First-principles data

When nickel at the Σ27 (115)[1-10] symmetric tilt boundary in face-centered cubic copper (replacing the least crowded copper atom, one solute atom for every 1.00 nm²) is calculated with r²SCAN (remark: this method missed its lab check), the solute binding energy relative to a substitutional site in bulk Cu, negative if bound is 0.11 eV.